## BIn₃P₄ [P-43m]
PET-OMat-S (machine-learned potential) results
lowest optical phonon frequency at Γ (imaginary shown as negative): 72.51 1/cm

## theta-tantalum mononitride
r²SCAN results
elastic stiffness c33: 863.9 GPa
elastic stiffness c44: 250.9 GPa

## HfZrSi2O8 [Cm]
r²SCAN results
density: 5.407 g/cm3
average nearest-neighbor distance: 1.774 angstrom
unit-cell edge length a: 12.12 angstrom
b-axis length: 3.737 angstrom
c: 6.444 angstrom
∠(a, c) of the conventional cell: 107.2 degrees

## Co₃Ir [R-3m]
PET-OMat-S (machine-learned potential) results
average volume per atom: 12.1 A^3/atom

## InNa₅S₂Se₂ [P2₁], -0.5% uniaxial strain along [001]
GGA-PBEsol results
average volume per atom: 24.5 A^3/atom

## O₆Si₂Sn [C2], at 6 GPa
PET-OMat-S (machine-learned potential) results
average volume per atom: 12.7 A^3/atom

## WMoS4, sheet
GLLB-SC results
electron effective mass m*: 0.41 m0

## Sr2GaSbO6 [Fm-3m]
PET-OMat-S+D3(BJ) (machine-learned potential) results
average volume per atom: 12.5 A^3/atom